gaseous Hf(NH2) (name: amidohafnium) was studied in binary-encounter-Bethe (BEB) theory on G0W0 levels//ωB97X-D3(BJ) (remark: not checked against measurements), where its k<sub>iz</sub> (Maxwellian, T<sub>e</sub> = 2 eV) equals 2.8e-15 m³/s, its k<sub>iz</sub> (Maxwellian, T<sub>e</sub> = 3 eV) equals 1.1e-14 m³/s, its k<sub>iz</sub> (Maxwellian, T<sub>e</sub> = 5 eV) equals 3.9e-14 m³/s and its k<sub>iz</sub> (Maxwellian, T<sub>e</sub> = 10 eV) equals 1.2e-13 m³/s.

gaseous InOCl (name: chlorooxoindium) was studied in binary-encounter-Bethe (BEB) theory on G0W0 levels//ωB97X-D3(BJ) (remark: not checked against measurements), where its k<sub>iz</sub> (Maxwellian, T<sub>e</sub> = 2 eV) equals 2.5e-16 m³/s, its k<sub>iz</sub> (Maxwellian, T<sub>e</sub> = 3 eV) equals 2e-15 m³/s, its k<sub>iz</sub> (Maxwellian, T<sub>e</sub> = 5 eV) equals 1.3e-14 m³/s and its k<sub>iz</sub> (Maxwellian, T<sub>e</sub> = 10 eV) equals 6.5e-14 m³/s.

Within binary-encounter-Bethe (BEB) theory on G0W0 levels//ωB97X-D3(BJ), gaseous SiCpMe3 (name: (cyclopentadienyl)trimethylsilane) (remark: not checked against measurements) is found to have a k<sub>iz</sub> (Maxwellian, T<sub>e</sub> = 2 eV) of 8.2e-16 m³/s, a k<sub>iz</sub> (Maxwellian, T<sub>e</sub> = 3 eV) of 6e-15 m³/s, a k<sub>iz</sub> (Maxwellian, T<sub>e</sub> = 5 eV) of 3.7e-14 m³/s and a k<sub>iz</sub> (Maxwellian, T<sub>e</sub> = 10 eV) of 1.9e-13 m³/s.

Within binary-encounter-Bethe (BEB) theory on G0W0 levels//ωB97X-D3(BJ), gaseous TaCl2(OMe) (name: dichloro(methoxo)tantalum) (remark: not checked against measurements; spin-contaminated) is found to have a k<sub>iz</sub> (Maxwellian, T<sub>e</sub> = 2 eV) of 1.3e-15 m³/s, a k<sub>iz</sub> (Maxwellian, T<sub>e</sub> = 3 eV) of 6.5e-15 m³/s, a k<sub>iz</sub> (Maxwellian, T<sub>e</sub> = 5 eV) of 3.1e-14 m³/s and a k<sub>iz</sub> (Maxwellian, T<sub>e</sub> = 10 eV) of 1.3e-13 m³/s.

Within binary-encounter-Bethe (BEB) theory on G0W0 levels//ωB97X-D3(BJ), gaseous Ti(tBu)Cl3 (name: (tert-butyl)trichlorotitanium) (remark: not checked against measurements) is found to have a k<sub>iz</sub> (Maxwellian, T<sub>e</sub> = 2 eV) of 4.5e-16 m³/s, a k<sub>iz</sub> (Maxwellian, T<sub>e</sub> = 3 eV) of 4.4e-15 m³/s, a k<sub>iz</sub> (Maxwellian, T<sub>e</sub> = 5 eV) of 3.2e-14 m³/s and a k<sub>iz</sub> (Maxwellian, T<sub>e</sub> = 10 eV) of 1.7e-13 m³/s.

gaseous Hf(NMe2)3(OiPr) (name: tris(dimethylamido)(isopropoxo)hafnium) was studied in binary-encounter-Bethe (BEB) theory on G0W0 levels//ωB97X-D3(BJ) (remark: not checked against measurements), where its k<sub>iz</sub> (Maxwellian, T<sub>e</sub> = 2 eV) equals 1.6e-15 m³/s, its k<sub>iz</sub> (Maxwellian, T<sub>e</sub> = 3 eV) equals 1.1e-14 m³/s, its k<sub>iz</sub> (Maxwellian, T<sub>e</sub> = 5 eV) equals 6.2e-14 m³/s and its k<sub>iz</sub> (Maxwellian, T<sub>e</sub> = 10 eV) equals 3e-13 m³/s.

Within binary-encounter-Bethe (BEB) theory on G0W0 levels//ωB97X-D3(BJ), gaseous CF2BrI (name: bromodifluoroiodomethane) (remark: not checked against measurements) is found to have a k<sub>iz</sub> (Maxwellian, T<sub>e</sub> = 2 eV) of 3.5e-16 m³/s, a k<sub>iz</sub> (Maxwellian, T<sub>e</sub> = 3 eV) of 2.9e-15 m³/s, a k<sub>iz</sub> (Maxwellian, T<sub>e</sub> = 5 eV) of 1.8e-14 m³/s and a k<sub>iz</sub> (Maxwellian, T<sub>e</sub> = 10 eV) of 9.2e-14 m³/s.

Within binary-encounter-Bethe (BEB) theory on G0W0 levels//ωB97X-D3(BJ), gaseous Ni(CO)(N2) (name: carbonyl(dinitrogen)nickel) (remark: not checked against measurements) is found to have a k<sub>iz</sub> (Maxwellian, T<sub>e</sub> = 2 eV) of 7.4e-16 m³/s, a k<sub>iz</sub> (Maxwellian, T<sub>e</sub> = 3 eV) of 3.7e-15 m³/s, a k<sub>iz</sub> (Maxwellian, T<sub>e</sub> = 5 eV) of 1.7e-14 m³/s and a k<sub>iz</sub> (Maxwellian, T<sub>e</sub> = 10 eV) of 7.3e-14 m³/s.

gaseous Al(hfac) (name: (hexafluoroacetylacetonato)aluminium) was studied in binary-encounter-Bethe (BEB) theory on G0W0 levels//ωB97X-D3(BJ) (remark: not checked against measurements), where its k<sub>iz</sub> (Maxwellian, T<sub>e</sub> = 2 eV) equals 6e-16 m³/s, its k<sub>iz</sub> (Maxwellian, T<sub>e</sub> = 3 eV) equals 3.8e-15 m³/s, its k<sub>iz</sub> (Maxwellian, T<sub>e</sub> = 5 eV) equals 2.2e-14 m³/s and its k<sub>iz</sub> (Maxwellian, T<sub>e</sub> = 10 eV) equals 1.2e-13 m³/s.

gaseous MoCp(NH2) (name: amido(cyclopentadienyl)molybdenum) was studied in binary-encounter-Bethe (BEB) theory on G0W0 levels//ωB97X-D3(BJ) (remark: not checked against measurements), where its k<sub>iz</sub> (Maxwellian, T<sub>e</sub> = 2 eV) equals 2.6e-15 m³/s, its k<sub>iz</sub> (Maxwellian, T<sub>e</sub> = 3 eV) equals 1.2e-14 m³/s, its k<sub>iz</sub> (Maxwellian, T<sub>e</sub> = 5 eV) equals 5.1e-14 m³/s and its k<sub>iz</sub> (Maxwellian, T<sub>e</sub> = 10 eV) equals 2e-13 m³/s.

Within binary-encounter-Bethe (BEB) theory on G0W0 levels//ωB97X-D3(BJ), gaseous BCl2(NH3) (name: amminedichloroboron) (remark: not checked against measurements) is found to have a k<sub>iz</sub> (Maxwellian, T<sub>e</sub> = 2 eV) of 7.6e-16 m³/s, a k<sub>iz</sub> (Maxwellian, T<sub>e</sub> = 3 eV) of 4.4e-15 m³/s, a k<sub>iz</sub> (Maxwellian, T<sub>e</sub> = 5 eV) of 2.3e-14 m³/s and a k<sub>iz</sub> (Maxwellian, T<sub>e</sub> = 10 eV) of 1e-13 m³/s.

gaseous AsOBr2 (name: dibromooxoarsenic) was studied in binary-encounter-Bethe (BEB) theory on G0W0 levels//ωB97X-D3(BJ) (remark: not checked against measurements), where its k<sub>iz</sub> (Maxwellian, T<sub>e</sub> = 2 eV) equals 3.1e-16 m³/s, its k<sub>iz</sub> (Maxwellian, T<sub>e</sub> = 3 eV) equals 2.8e-15 m³/s, its k<sub>iz</sub> (Maxwellian, T<sub>e</sub> = 5 eV) equals 1.9e-14 m³/s and its k<sub>iz</sub> (Maxwellian, T<sub>e</sub> = 10 eV) equals 9.7e-14 m³/s.

gaseous In(NMe2)3 (name: tris(dimethylamido)indium) was studied in binary-encounter-Bethe (BEB) theory on G0W0 levels//ωB97X-D3(BJ) (remark: not checked against measurements), where its k<sub>iz</sub> (Maxwellian, T<sub>e</sub> = 2 eV) equals 1.4e-15 m³/s, its k<sub>iz</sub> (Maxwellian, T<sub>e</sub> = 3 eV) equals 8.6e-15 m³/s, its k<sub>iz</sub> (Maxwellian, T<sub>e</sub> = 5 eV) equals 4.7e-14 m³/s and its k<sub>iz</sub> (Maxwellian, T<sub>e</sub> = 10 eV) equals 2.2e-13 m³/s.

gaseous InCl(NH2) (name: amidochloroindium) was studied in binary-encounter-Bethe (BEB) theory on G0W0 levels//ωB97X-D3(BJ) (remark: not checked against measurements), where its k<sub>iz</sub> (Maxwellian, T<sub>e</sub> = 2 eV) equals 4.2e-16 m³/s, its k<sub>iz</sub> (Maxwellian, T<sub>e</sub> = 3 eV) equals 3e-15 m³/s, its k<sub>iz</sub> (Maxwellian, T<sub>e</sub> = 5 eV) equals 1.8e-14 m³/s and its k<sub>iz</sub> (Maxwellian, T<sub>e</sub> = 10 eV) equals 8.3e-14 m³/s.

Within binary-encounter-Bethe (BEB) theory on G0W0 levels//ωB97X-D3(BJ), gaseous SnH(SiH3) (name: hydrido(silyl)tin) (remark: not checked against measurements) is found to have a k<sub>iz</sub> (Maxwellian, T<sub>e</sub> = 2 eV) of 7.9e-16 m³/s, a k<sub>iz</sub> (Maxwellian, T<sub>e</sub> = 3 eV) of 4.9e-15 m³/s, a k<sub>iz</sub> (Maxwellian, T<sub>e</sub> = 5 eV) of 2.5e-14 m³/s and a k<sub>iz</sub> (Maxwellian, T<sub>e</sub> = 10 eV) of 1e-13 m³/s.

Within binary-encounter-Bethe (BEB) theory on G0W0 levels//ωB97X-D3(BJ), gaseous SnF4(py) (name: tetrafluoro(pyridine)tin) (remark: not checked against measurements) is found to have a k<sub>iz</sub> (Maxwellian, T<sub>e</sub> = 2 eV) of 1.6e-16 m³/s, a k<sub>iz</sub> (Maxwellian, T<sub>e</sub> = 3 eV) of 1.8e-15 m³/s, a k<sub>iz</sub> (Maxwellian, T<sub>e</sub> = 5 eV) of 1.6e-14 m³/s and a k<sub>iz</sub> (Maxwellian, T<sub>e</sub> = 10 eV) of 1e-13 m³/s.

gaseous SbMe2(NEtMe) (name: (ethylmethylamido)dimethylantimony) was studied in binary-encounter-Bethe (BEB) theory on G0W0 levels//ωB97X-D3(BJ) (remark: not checked against measurements), where its k<sub>iz</sub> (Maxwellian, T<sub>e</sub> = 2 eV) equals 9.5e-16 m³/s, its k<sub>iz</sub> (Maxwellian, T<sub>e</sub> = 3 eV) equals 6.3e-15 m³/s, its k<sub>iz</sub> (Maxwellian, T<sub>e</sub> = 5 eV) equals 3.6e-14 m³/s and its k<sub>iz</sub> (Maxwellian, T<sub>e</sub> = 10 eV) equals 1.7e-13 m³/s.

gaseous CoCp(NCMe) (name: (acetonitrile)(cyclopentadienyl)cobalt) was studied in binary-encounter-Bethe (BEB) theory on G0W0 levels//ωB97X-D3(BJ) (remark: not checked against measurements; a ground state's spin is unsure), where its k<sub>iz</sub> (Maxwellian, T<sub>e</sub> = 2 eV) equals 1e-15 m³/s, its k<sub>iz</sub> (Maxwellian, T<sub>e</sub> = 3 eV) equals 6e-15 m³/s, its k<sub>iz</sub> (Maxwellian, T<sub>e</sub> = 5 eV) equals 3.2e-14 m³/s and its k<sub>iz</sub> (Maxwellian, T<sub>e</sub> = 10 eV) equals 1.5e-13 m³/s.

Within binary-encounter-Bethe (BEB) theory on Hartree-Fock orbitals with an ωB97M-V threshold, gaseous IrF3Cl (name: chlorotrifluoroiridium) (remark: not checked against measurements) is found to have a k<sub>iz</sub> (Maxwellian, T<sub>e</sub> = 2 eV) of 3.9e-17 m³/s and a k<sub>iz</sub> (Maxwellian, T<sub>e</sub> = 3 eV) of 5.5e-16 m³/s.

gaseous P(OH)2 (name: dihydroxophosphorus) was studied in binary-encounter-Bethe (BEB) theory on G0W0 levels//ωB97X-D3(BJ) (remark: not checked against measurements), where its k<sub>iz</sub> (Maxwellian, T<sub>e</sub> = 2 eV) equals 3.4e-16 m³/s, its k<sub>iz</sub> (Maxwellian, T<sub>e</sub> = 3 eV) equals 2e-15 m³/s, its k<sub>iz</sub> (Maxwellian, T<sub>e</sub> = 5 eV) equals 1.1e-14 m³/s and its k<sub>iz</sub> (Maxwellian, T<sub>e</sub> = 10 eV) equals 5.1e-14 m³/s.

Within binary-encounter-Bethe (BEB) theory on G0W0 levels//ωB97X-D3(BJ), gaseous AgMe (name: methylsilver) (remark: not checked against measurements) is found to have a k<sub>iz</sub> (Maxwellian, T<sub>e</sub> = 2 eV) of 4.6e-16 m³/s, a k<sub>iz</sub> (Maxwellian, T<sub>e</sub> = 3 eV) of 3e-15 m³/s, a k<sub>iz</sub> (Maxwellian, T<sub>e</sub> = 5 eV) of 1.6e-14 m³/s and a k<sub>iz</sub> (Maxwellian, T<sub>e</sub> = 10 eV) of 7.5e-14 m³/s.

gaseous AlCpH (name: (cyclopentadienyl)hydridoaluminium) was studied in binary-encounter-Bethe (BEB) theory on G0W0 levels//ωB97X-D3(BJ) (remark: not checked against measurements), where its k<sub>iz</sub> (Maxwellian, T<sub>e</sub> = 2 eV) equals 1.3e-15 m³/s, its k<sub>iz</sub> (Maxwellian, T<sub>e</sub> = 3 eV) equals 6.8e-15 m³/s, its k<sub>iz</sub> (Maxwellian, T<sub>e</sub> = 5 eV) equals 3.2e-14 m³/s and its k<sub>iz</sub> (Maxwellian, T<sub>e</sub> = 10 eV) equals 1.3e-13 m³/s.

gaseous P(OH)(OiPr)2 (name: hydroxydiisopropoxyphosphine) was studied in binary-encounter-Bethe (BEB) theory on G0W0 levels//ωB97X-D3(BJ) (remark: not checked against measurements), where its k<sub>iz</sub> (Maxwellian, T<sub>e</sub> = 2 eV) equals 4.3e-16 m³/s, its k<sub>iz</sub> (Maxwellian, T<sub>e</sub> = 3 eV) equals 3.9e-15 m³/s, its k<sub>iz</sub> (Maxwellian, T<sub>e</sub> = 5 eV) equals 2.9e-14 m³/s and its k<sub>iz</sub> (Maxwellian, T<sub>e</sub> = 10 eV) equals 1.6e-13 m³/s.

Within binary-encounter-Bethe (BEB) theory on G0W0 levels//ωB97X-D3(BJ), gaseous ZrF4(NCMe) (name: (acetonitrile)tetrafluorozirconium) (remark: not checked against measurements) is found to have a k<sub>iz</sub> (Maxwellian, T<sub>e</sub> = 2 eV) of 6.3e-17 m³/s, a k<sub>iz</sub> (Maxwellian, T<sub>e</sub> = 3 eV) of 9.5e-16 m³/s, a k<sub>iz</sub> (Maxwellian, T<sub>e</sub> = 5 eV) of 9.8e-15 m³/s and a k<sub>iz</sub> (Maxwellian, T<sub>e</sub> = 10 eV) of 7e-14 m³/s.

Within binary-encounter-Bethe (BEB) theory on G0W0 levels//ωB97X-D3(BJ), gaseous TiF2Cl (name: chlorodifluorotitanium) (remark: not checked against measurements) is found to have a k<sub>iz</sub> (Maxwellian, T<sub>e</sub> = 2 eV) of 1.1e-16 m³/s, a k<sub>iz</sub> (Maxwellian, T<sub>e</sub> = 3 eV) of 1.1e-15 m³/s, a k<sub>iz</sub> (Maxwellian, T<sub>e</sub> = 5 eV) of 8.9e-15 m³/s and a k<sub>iz</sub> (Maxwellian, T<sub>e</sub> = 10 eV) of 5.3e-14 m³/s.

Within binary-encounter-Bethe (BEB) theory on G0W0 levels//ωB97X-D3(BJ), gaseous IrCl2 (name: iridium dichloride) (remark: not checked against measurements) is found to have a k<sub>iz</sub> (Maxwellian, T<sub>e</sub> = 2 eV) of 2.9e-16 m³/s, a k<sub>iz</sub> (Maxwellian, T<sub>e</sub> = 3 eV) of 2.6e-15 m³/s, a k<sub>iz</sub> (Maxwellian, T<sub>e</sub> = 5 eV) of 1.8e-14 m³/s and a k<sub>iz</sub> (Maxwellian, T<sub>e</sub> = 10 eV) of 9.2e-14 m³/s.

gaseous GaO2 (name: gallium dioxide) was studied in binary-encounter-Bethe (BEB) theory on G0W0 levels//ωB97X-D3(BJ) (remark: not checked against measurements), where its k<sub>iz</sub> (Maxwellian, T<sub>e</sub> = 2 eV) equals 1.2e-16 m³/s, its k<sub>iz</sub> (Maxwellian, T<sub>e</sub> = 3 eV) equals 1.1e-15 m³/s, its k<sub>iz</sub> (Maxwellian, T<sub>e</sub> = 5 eV) equals 7.3e-15 m³/s and its k<sub>iz</sub> (Maxwellian, T<sub>e</sub> = 10 eV) equals 3.9e-14 m³/s.

gaseous LaCp2(SiH3) (name: bis(cyclopentadienyl)(silyl)lanthanum) was studied in binary-encounter-Bethe (BEB) theory on Hartree-Fock orbitals with an ωB97M-V threshold (remark: not checked against measurements), where its k<sub>iz</sub> (Maxwellian, T<sub>e</sub> = 2 eV) equals 2.3e-15 m³/s, its k<sub>iz</sub> (Maxwellian, T<sub>e</sub> = 3 eV) equals 1.3e-14 m³/s, its k<sub>iz</sub> (Maxwellian, T<sub>e</sub> = 5 eV) equals 6.2e-14 m³/s and its k<sub>iz</sub> (Maxwellian, T<sub>e</sub> = 10 eV) equals 2.6e-13 m³/s.

Within binary-encounter-Bethe (BEB) theory on Hartree-Fock orbitals with an ωB97M-V threshold, gaseous SnCl3(OMe) (name: trichloro(methoxo)tin) (remark: not checked against measurements) is found to have a k<sub>iz</sub> (Maxwellian, T<sub>e</sub> = 2 eV) of 1.8e-16 m³/s, a k<sub>iz</sub> (Maxwellian, T<sub>e</sub> = 3 eV) of 2e-15 m³/s and a k<sub>iz</sub> (Maxwellian, T<sub>e</sub> = 5 eV) of 1.6e-14 m³/s.

Within binary-encounter-Bethe (BEB) theory on G0W0 levels//ωB97X-D3(BJ), gaseous InCl3 (name: indium trichloride) (remark: not checked against measurements) is found to have a k<sub>iz</sub> (Maxwellian, T<sub>e</sub> = 2 eV) of 2.2e-16 m³/s, a k<sub>iz</sub> (Maxwellian, T<sub>e</sub> = 3 eV) of 2.3e-15 m³/s, a k<sub>iz</sub> (Maxwellian, T<sub>e</sub> = 5 eV) of 1.7e-14 m³/s and a k<sub>iz</sub> (Maxwellian, T<sub>e</sub> = 10 eV) of 9.4e-14 m³/s.

gaseous Ca(OH) (name: hydroxocalcium) was studied in binary-encounter-Bethe (BEB) theory on G0W0 levels//ωB97X-D3(BJ) (remark: not checked against measurements), where its k<sub>iz</sub> (Maxwellian, T<sub>e</sub> = 2 eV) equals 3e-15 m³/s, its k<sub>iz</sub> (Maxwellian, T<sub>e</sub> = 3 eV) equals 1e-14 m³/s, its k<sub>iz</sub> (Maxwellian, T<sub>e</sub> = 5 eV) equals 3.2e-14 m³/s and its k<sub>iz</sub> (Maxwellian, T<sub>e</sub> = 10 eV) equals 8.9e-14 m³/s.

Within binary-encounter-Bethe (BEB) theory on G0W0 levels//ωB97X-D3(BJ), gaseous Si(NH2)(NMe2)3 (name: aminotris(dimethylamino)silane) (remark: not checked against measurements) is found to have a k<sub>iz</sub> (Maxwellian, T<sub>e</sub> = 2 eV) of 1.2e-15 m³/s, a k<sub>iz</sub> (Maxwellian, T<sub>e</sub> = 3 eV) of 7.9e-15 m³/s, a k<sub>iz</sub> (Maxwellian, T<sub>e</sub> = 5 eV) of 4.6e-14 m³/s and a k<sub>iz</sub> (Maxwellian, T<sub>e</sub> = 10 eV) of 2.3e-13 m³/s.